With HISS+SOC, we obtain for the (010) surface of InSn3Bi (P21/m) (6.0 Å film) a work function of 4.0 eV.
With DFT-PBEsol, we obtain for a Ni2Mo(001) slab (No. 63) (4.2 Å slab) a work function of 4.9 eV.
With DFT-PBEsol, we obtain for a Cu8Co(101) slab (No. 139) (9.7 Å slab) a work function of 4.6 eV.
Calculations on a Ba3O(110) slab (No. 67) (6.0 Å slab) with TM yield a work function of 2.2 eV.
With HISS, we obtain for a (10-11) thin film of Sr7Ba2 (film thickness ~10 Å, {811}-oriented with respect to the parent cubic axes, Y in place of the outermost Sr) a work function of 2.6 eV.
Calculations on the (110) surface of RhZnSn (F-43m) (10.7 Å film) with DFT-r2SCAN yield a work function of 4.4 eV.
Calculations on the (101) surface of Ti4VGe3 (I4/mcm) (6.6 Å film) with DFT (LDA) yield a work function of 3.9 eV.
With r2SCAN+SOC, we obtain for the (100) surface of TaNb2Mo3 (Cmm2) (9.6 Å film) a work function of 3.7 eV.